According to r²SCAN, LaMg2Ge2 (space group I4/mmm) has a 11 component of the elastic stiffness tensor in Voigt notation of 129 GPa, a 12 component of the elastic stiffness tensor in Voigt notation of 31.8 GPa, a 13 component of the elastic stiffness tensor in Voigt notation of 38.6 GPa, a 33 component of the elastic stiffness tensor in Voigt notation of 103 GPa, a 44 component of the elastic stiffness tensor in Voigt notation of 32.7 GPa and a 66 component of the elastic stiffness tensor in Voigt notation of 50.0 GPa.
According to r²SCAN, NbRuSi (space group Ima2) (remark: metallic, and in good metals electrons carry most of the heat) has a B/G ratio of 2.52, a longitudinal acoustic velocity of 6.65 km s⁻¹, a shear-wave speed cs of 3.39 km s⁻¹, an average sound velocity of 3.80 km s⁻¹, a T_Debye of 462 K and a κph,min of 1.2 W/mK.
At the r²SCAN level, SrNiRhP2 (space group I-4m2) shows an average volume of strontium atoms by Bader partitioning of 18.4 Å^3, an average volume of nickel atoms by Bader partitioning of 12.3 Å^3, an average volume of rhodium atoms by Bader partitioning of 17.3 Å^3 and an average volume of phosphorus atoms by Bader partitioning of 20.5 Å^3.
According to r²SCAN, ScMgZr4 (space group P21/m) has an average net Bader charge per Sc atom of 1.13 e, an average net Bader charge per Mg atom of 1.15 e and an average net Bader charge per Zr atom of -0.57 e.